At the DFT-r2SCAN level, the (11-20) YAgOSe surface in R-3m, no. 166 (9.9 Å film) shows an electron affinity of 3.87 eV.
According to HSE03, the (100) ScNi₂P₂ surface in I4/mmm, no. 139 (7.4 Å film) has a density of states within about 0.2 eV of the Fermi level of 0.335 states/eV per atom.
According to OFR2, a sheet of TaTe2 in P-6m2 (2 layers) has a density of states within about 0.2 eV of the Fermi level of 0.899 states/eV per atom.
According to DFT-HSE06, Pb substituting for Si in chalcopyrite MgSiP2 in I-42d (1 in 10) has a calculated widest gap near the Fermi level of 2.077 eV and a calculated gap between filled and empty levels of 2.077 eV. As measured, undoped MgSiP2 (chalcopyrite, I-42d) has a band gap of 2.03 eV (298 K, pseudodirect, E perpendicular to c, photoconductivity).
According to DFT-r2SCAN, V₆AlGe in Pm-3, no. 200 has a lattice constant a of 4.759 Å.
According to r2SCAN+SOC, YbCuBi in Cmc2₁, no. 36 has a density of states within about 0.4 eV of the Fermi level of 3.304 states/eV per atom.
At the DFT-HSE06 level, Mg₂Pb₄S₃Se₃ in P1, no. 1 shows a calculated widest gap near the Fermi level of 1.014 eV and a calculated gap between filled and empty levels of 1.014 eV.
According to DFT-r2SCAN, ZrPt₄Au₄ in I4/mmm, no. 139 has a lattice constant a of 8.521 Å, a lattice constant c of 4.143 Å, a density of 18.32 g/cm³, a mean distance to the nearest neighbour of 2.826 Å and a mean distance from Au to its 12 nearest neighbours of 2.867 Å.
At the DFT-HSE06 level, HfZr₅In₆ in Immm, no. 71 (remark: doubtful: it includes the strain energy of another functional's geometry) shows a formation energy of -0.39 eV per atom.
At the SG4 level, a neutral Si-on-Zn antisite (site 2 of 3) in La2Zn4Al3Si in P-4m2 (40-atom cell, from the pure elements) (remark: doubtful: it includes the strain energy of another functional's geometry) shows a formation energy of -0.09 eV.
According to DFT-r2SCAN, a (010)-oriented slab of V₃WRu₂ (about 13 Å thick ({110} on the underlying cubic axes), with Fe for the outermost Ru) (remark: doubtful) has a largest spin moment on one atom of 2.750 μB.
At the DFT-r2SCAN level, Ni3GeSi2 in P21/m shows a density of states within about 0.4 eV of the Fermi level of 0.302 states/eV per atom.
According to DFT-PBEsol, ZnO2 in Pa-3 has a volume of 9.6 Å³ per atom.
According to PET-MAD-S 1.6 (machine-learned potential), ZrV₃C₄ in R-3m, no. 166 (remark: without LO-TO splitting) has a highest zone-center phonon frequency of 752 cm⁻¹.
At the DFT-HSE06 level, the (100) anatase-type TaNO surface (7.8 Å film) shows an electron affinity of 3.99 eV.
According to DFT-PBEsol, the (110) Sr₂AgGa surface in P4/mmm, no. 123 (13.5 Å film) (remark: doubtful) has a density of states within about 0.2 eV of the Fermi level of 0.765 states/eV per atom.
According to DFT-r2SCAN, the (10-10) CaIrSn surface in P-62m, no. 189 (12.4 Å film) has a work function of 2.97 eV.
At the DFT (LDA) level, the (100) In₅As₃Sb₂ surface in C2/m, no. 12 (9.3 Å film) shows a work function of 4.69 eV.
According to WC, the (010) InAl₂AsSb₂ surface in Imm2, no. 44 (19.4 Å film) has an ionization potential of 4.75 eV.
At the DFT-r2SCAN level, KTlInTiCl₆ in R3, no. 146 shows a net magnetic moment of 0.10 μB per atom.
At the rev-vdW-DF2 level, the (100) SrAu₃Si₂ surface in C2/m, no. 12 (7.3 Å film) shows a work function of 3.66 eV.
At the DFT-r2SCAN level, Ti₂TaAlIr₄Co₈ in Fmm2, no. 42 (remark: doubtful: it includes the strain energy of another functional's geometry) shows an energy of mixing from TiTaIr2Co4 and TiAlIr2Co4 in the Pmm2 structure of 8.394 meV/atom.
At the DFT-r2SCAN level, Au8CuSn2 in Immm shows a density of states within about 0.4 eV of the Fermi level of 0.296 states/eV per atom.
According to HISS+SOC, a nanosheet of Sb₂SSeI₂ in Pm, no. 6 (3 layers) has a mean electron effective mass of 0.28 electron masses.